First-principles data

compound, space group, functional, remark, alloy formation energy referenced to the Im3̄m phases of tungsten and gold [meV atom⁻¹]
cubic WAu₃, "Fm3̄m, #225", GGA-PBE, doubtful: the cell and its end members may not have kept one structure, 521.4
cubic W₅Au₃, "Im3̄m, #229", GGA-PBE, doubtful: the cell and its end members may not have kept one structure, 629.7